First-principles data

1. Nb2O5 [C2/m]: DFT-HSE06 calculated Eg 4.14 eV [measured: Nb2O5 (amorphous): band gap 3.4 eV]
2. Ga2Si2O7(100) surface [P2_1/c, #14]: DFT-r2SCAN E_surf 0.76 J m⁻²
3. Sc2NiAl [Fm-3m]: DFT-r2SCAN V/N 17.7 Å3/atom
4. Ac2Ge2O7 [P2_1/c, #14]: DD-RSH-CAM with spin-orbit coupling calculated Eg 7.31 eV